Simulation summary

Cl:Si0.5Ge0.5(100)-2×1 with one terminal Cl on each of the two atoms of every dimer, recoil ejection of GeCl from the surface, kick along the outward normal to the group GeCl as a whole, which has 1 Ge-Ge and 2 Ge-Si bonds to the surface and whose Ge lies 2.07 Å below the highest atom, 1.22 nm² cell at 0 K, one trajectory after a recoil of 7.664 eV
functional: r²SCAN molecular dynamics
GeCl displacement along the outward normal at t = 15.04 fs: 0.540 angstrom
GeCl displacement along the outward normal at t = 30.61 fs: 1.05 angstrom
GeCl displacement along the outward normal at t = 48.22 fs: 1.52 angstrom
GeCl displacement along the outward normal at t = 72.8 fs: 2.08 angstrom
GeCl displacement along the outward normal at t = 96.65 fs: 2.55 angstrom
GeCl displacement along the outward normal at t = 124.47 fs: 3.05 angstrom